First-principles data

Within SevenNet-l3i5 (machine-learned potential), rhombohedral Hf2Zr2CN2 [R3m] is found to have a shear modulus (Hill average) of 87.55 GPa, a Young's modulus (Hill average) of 229.9 GPa, an elastic constant C11 of 349.8 GPa, an elastic constant C12 of 147.4 GPa, an elastic constant C13 of 131.3 GPa and an elastic constant C33 of 328.9 GPa.

Within PBE+D3(BJ), hexagonal Al2SeS [P-6m2] (biaxially strained by -1.6% in the (0001) plane) is found to have a strain normal to the (0001) plane of 0.813 %.

Within DFT (r2SCAN), α-magnesium sulfate (biaxially strained by -0.5% in the (001) plane) is found to have a calculated band gap of 6.70 eV.

Within rev-vdW-DF2, hexagonal tantalum molybdenum telluride TaMoTe4 [P-6m2] (biaxially strained by -1.2% in the (0001) plane) is found to have a density of states within about 0.2 eV of the Fermi level of 0.599 states/eV per atom, an energy relative to the unstrained cell of 3.535 meV/atom and a mean in-plane stress, positive in tension of -1.751 GPa.

Within PBE+D3(BJ), hexagonal WMoP2I2 [P-6m2] is found to have a density of 8.479 g/cm³, a mean distance to the nearest neighbour of 2.611 Å, a lattice constant a of 3.327 Å, a lattice constant c of 12.16 Å and a mean distance from the I site to its 3 nearest neighbours of 2.796 Å.

orthorhombic hafnium titanium selenide HfTiSe4 [Cmmm] (uniaxial strain ∥ [100]: +3%) was studied in DFT (r2SCAN), where its volume equals 24.9 Å³ per atom.

Within r2SCAN+rVV10, cubic Mo-Ti-Al compound MoTi2Al [Fm-3m] is found to have a density of states within about 0.2 eV of the Fermi level of 0.663 states/eV per atom and a mean Fermi velocity of 3.273 10⁵ m/s.

Within GFN1-xTB (tight binding), trigonal W2S3Se [P3m1] (uniaxial strain ∥ [11-20]: +1%) is found to have a calculated band gap of 1.47 eV.